| crystal | space group | system | functional | remark | valence band maximum below the vacuum level [eV] | expt. |
|---|---|---|---|---|---|---|
| magnesium zinc oxide MgZn₂O₃ | Imm2 | (010) face, 14.7 Å film | DFT-PBE | - | 6.12 | - |
| Sb2Se3 | - | sheet | HSE06+D3(BJ) | - | 5.74 | - |
| α-MgCl₂ | R3̄m | freestanding sheet, 1 layer | PBE+D3(BJ) | - | 8.22 | - |
| trigonal Te(101̄1) surface | P3₁21 | 9.5 Å film | rSCAN | - | 4.69 | Te (P3121): ionisation energy 4.9 eV (sum of gap and electron affinity) |
| zinc-blende AlAs | F-43m | (110) surface, 6.1 Å film | DFT-PBEsol | - | 5.43 | AlAs (F-43m): ionisation energy 6 eV |
| zinc-blende MgSe | F-43m | (110) surface, 10.5 Å film | rSCAN | - | 6.43 | - |
| scandium indium aluminum nitride Sc₃InAlN₅ | Imm2 | (010) face, 4.5 Å film | DFT-PBE | - | 3.90 | - |
| Ga₅As₄Sb(010) surface | Cm | 8.3 Å film | DFT-PBE | - | 4.88 | - |
| GaIn₄P₂As₃(100) surface | Imm2 | 4.2 Å film | PBE+D3 | - | 5.23 | - |
| zinc blende SiGe(110) surface | - | 4.0 Å film, hydrogen-capped | HSE06@PBE | - | 5.41 | - |
| LiBGeO₄(100) surface | I4̄ | 11.4 Å film | DFT (LDA) | - | 7.52 | - |
| Sn2CGe | R3m | (11-20) surface, 6.0 Å film | DFT-PBE | - | 4.35 | - |
| GeSi5 | Imm2 | (010) surface, 17.4 Å film, hydrogen-capped | DFT-PBE | - | 4.46 | - |
| ZnAsS | Pnma | (010) surface, 7.4 Å film | DFT (r2SCAN) | - | 4.98 | - |
| GeSb₂Se₂Te₂ | R3m | freestanding sheet, 2 layers | r²SCAN+rVV10 | doubtful | 5.75 | - |
| LaSH | P4/nmm | (100) surface, 16.3 Å film | revPBE+D3(BJ) | - | 3.48 | - |
| hafnium zirconium sulfide Hf₃ZrS₈ | P3̄m1 | freestanding sheet, 2 layers | revPBE | - | 6.28 | - |
| AlIn₄PAs₄(112̄0) surface | R3m | 6.4 Å film | PBE+D3 | - | 5.03 | - |
| HfTiO4 | P2/c | (001) surface, 10.2 Å film | hybrid DFT (HSE06) | - | 7.07 | - |
| Ge₆TeS₅ | - | freestanding sheet | PW91 | - | 4.57 | - |
| hafnium zirconium oxide HfZrO₄ | Pmmn | (100) face, 7.1 Å film | DFT-PBEsol | - | 5.85 | - |
| gallium antimonide GaSb | - | (101̄0) thin film, about 11 Å thick, with As for the outermost Sb | DFT-PBE | - | 4.77 | - |
| SnPbSSe(112̄0) surface | R3m | 8.4 Å film | DFT-PBEsol | - | 4.49 | - |
| Ga₂PAs(112̄0) surface | R3m | 5.8 Å film | DFT-PBE | - | 5.05 | - |